DFT results

clean (111) surface of iridium, MoF6 adsorbed, 1.02 nm² cell
functional: r2SCAN+rVV10
remark: the adsorbed molecule has a nearly broken bond
shortest adsorbate–surface Mo–Ir distance (Mo of the adsorbate, Ir of the surface): 2.37 Å
shortest adsorbate–surface F–Ir distance (F of the adsorbate, Ir of the surface): 2.03 Å
maximum Mo-F bond elongation upon adsorption: 21 %
Q_Bader(adsorbate): -0.92 e